Task: estimate the LDA result for Ir2Au (I4/mmm) (at the lattice parameters of Ir2Pt).
Answer: density of states within about 0.2 eV of the Fermi level 0.995 states/eV per atom and mean Fermi velocity 4.331 10⁵ m/s

Task: estimate the r²SCAN+SOC result for NbTa2W3 (P2/m).
Answer: density of states within about 0.2 eV of the Fermi level 0.771 states/eV per atom